Calculated properties

[r2SCAN] wurtzite AlN [P63mc], S on N's site next to a vacancy of Al, net spin 1 μB at charge -1 and 0 μB at charge -2: configuration-coordinate difference ΔQ between the q = -1 and q = -2 equilibrium geometries = 1.18 amu^½ Å, largest shift in atomic position between the relaxed -1 and -2 charge states = 0.11 Å
[DD-r2SCAN] cubic BAs [No. 216], B-site Ti, total magnetic moment 1 μB for q = 0 and 2 μB for q = -1: configuration-coordinate difference ΔQ between the q = 0 and q = -1 equilibrium geometries = 0.57 amu^½ Å, largest shift in atomic position between the relaxed 0 and -1 charge states = 0.02 Å